According to DFT (PBEsol), LaY2NbO7 (space group Cmcm) (remark: doubtful: it includes the strain energy of another functional's geometry) has a ΔE_mix vs. Cmcm La3NbO7 and Cmcm Y3NbO7 of -30.23 meV per atom.